First-principles data

Within PBEsol on rescaled r2SCAN geometries (VASP), C_As at the ISF on the (111) plane in InAs (space group F-43m, cubic) (charge state -1) (remark: not checked against measurements; uncertain by about 0.005 eV from the potential step across the fault) is found to have a dopant segregation energy at the site closest to the fault plane, taken from the side of the polar fault with the lower dopant energy, negative values meaning segregation is favored of 0.037 eV and a dopant segregation energy at the most favorable site near the fault, taken from the side of the polar fault with the lower dopant energy, negative values meaning segregation is favored of 0.011 eV.
interstitial O2 in amorphous In-Zn-O (In:Zn = 1:1) (next to a void, where at charge 0 it settles as molecular O2 in the triplet state, both O atoms lacking bonds to metal cations) was studied in r²SCAN (remark: a learned potential made the glass; not checked against measurements, and a related check on crystals missed; one site in one model; in a larger cell the conduction band may take its electrons), where its transition level (2-/0) below Ec equals 0.78 eV and its double acceptor level (2-/-) below Ec equals -0.17 eV.
A Ca substitutional on In in GaInZnO4 (space group R3m, rhombohedral) (ordered approximant, 1e20 defects/cc, each with charge -1, excl. free-carrier scattering, directional avg.) was studied in HSE06 (partly with r2SCAN force constants) + T-matrix and Boltzmann transport (remark: the same calculation in r2SCAN missed its lab check on dopants that give free carriers; the defect's scattering is probably a little low; the real, disordered material conducts heat much less well), where its κL (300 K, defect IFC perturbation only) equals 23.9 W m⁻¹ K⁻¹.
Within r2SCAN+rVV10, TiO2 in the rutile structure with Ti partially replaced by Nd and Ta (1 and 1, respectively, in 8 formula units) (most stable configuration found, fully relaxed cell, P1 symmetry) (remark: not checked against measurements; functionals give different forms of the rutile cell; 4f levels left out) is found to have an O-projected weight of the valence band edge of 0.98, a fraction of Ti character at the bottom of the conduction band of 0.92 and a fraction of O character at the bottom of the conduction band of 0.05.
A Ge substitutional on Ga next to a native O interstitial in beta-Ga2O3 (energetically preferred configuration in each charge state) was studied in r²SCAN (remark: the pair may not be bound; the supercell may bias an open shell's anisotropy; not checked against measurements), where its biaxial strain coefficient of the formation energy ((001) plane, tensile strain positive) in charge state +2, Fermi energy at the valence-band maximum equals -127 meV/% and its dE_f/dε (uniaxial stress ∥ [100], tensile ε > 0, q = +2, EF = E_VBM) equals -13 meV/%.
Within r2SCAN+rVV10, AlCl3 adsorbed on hydroxylated α-Al2O3(1-102), with 4.1 terminal OH and 4.1 bridging OH per nm² (coverage 0.82 per nm², intact) (remark: partly dissociated, with a bond stretched by over 18%; a bond of the surface opens) is found to have a shortest bond length between an Cl atom of the adsorbate and an Al atom of the surface of 2.35 Å, a shortest bond length between an Al atom of the adsorbate and an O atom of the surface of 1.84 Å, a minimum H-bond length, surface O-H···Cl (H···acceptor distance) of 2.22 Å and a largest Δr(Al–Cl) upon adsorption of 0.433 Å.
Within r2SCAN+rVV10, the reaction Si-O + HF → Si-F + H-O of one molecule with one Si-O bond in Si4O5N2 in non-crystalline form (single typical site: bond length 1.62 Å, Si under attack with 4 O neighbors, departing O with 2 Si neighbors and a bond angle of 131°) (remark: barely checked against measurements; a learned potential made the glass; probably about 0.2 eV too low, to judge by coupled cluster on molecules) is found to have a saddle-point energy (isolated molecule + pristine glass taken as zero) of 0.98 eV and a reaction barrier measured from the molecule's most stable state beside the bond of 1.47 eV.
t-phase (P42/nmc) ZrO2 with Y and Sc dopants on 6.25% and 6.25% of the cation sites and compensating vacancies on 3.12% of the O sublattice (stress-free, Zr28Y2Sc2O62 SQS supercell, one configuration) was studied in HSE06 (remark: not checked against measurements; the tetragonal cell is distorted, and is tetragonal only on average), where its smallest pseudocubic lattice constant equals 5.105 Å, its intermediate pseudocubic lattice constant equals 5.121 Å and its largest pseudocubic lattice parameter equals 5.126 Å.
OH⁻-induced Si–Si cleavage of Si(OH)3-SiH3 in water (cluster model for Si) (6 additional explicit H₂O, etchant at 1 mol L⁻¹, alternative pathway (associative) rather than the lowest found) was studied in PBE0-D3(BJ)/SMD//B3LYP-D4 (remark: this method missed its lab check), where its overall free-energy barrier ΔG‡ (25 °C, largest climb from the reactants or any earlier minimum) equals 60.4 kJ mol⁻¹.
O at the Σ3 (112)[1-10] symmetric tilt grain boundary in fcc Ir (one solute atom per 0.72 nm²) was studied in r²SCAN (remark: only its sign was checked against measurements), where its Rice-Wang ΔW_sep per solute, no solute migration to a better surface site after cleavage (< 0 embrittling) equals -2.91 eV and its Δ(2γ_int), solute left at its as-cleaved site equals -0.64 J m⁻².
Within r²SCAN, Nb3Te4 (space group P63/m) (remark: without dispersion, so weakly bound layers or chains may lie too far apart) is found to have a lattice parameter a of 10.814 Å and a c of 3.661 Å. When Nb3Te4 (P63/m) is measured, a = 10.671, c = 3.647 Å.
Within r²SCAN, an O atom (bonded to 4 In; to 5 In without the defect; 2.65 Å from the defect) at an O vacancy holding two H (charge 0; as two H on metals; the missing O was bonded to 4 In; nearest metals In at 2.1 Å, In at 2.2 Å, In at 2.6 Å, In at 2.6 Å and In at 3.5 Å) in indium gallium oxide (amorphous, 2 In per 1 Ga) (remark: not checked against measurements; a learned potential made the glass; with the core hole its sign may differ) is found to have an initial-state O 1s core-level binding energy shift relative to the O average in the defect-free film of 0.02 eV and an initial-state oxygen 1s core-electron binding energy minus that of the same atom without the defect of 0.03 eV.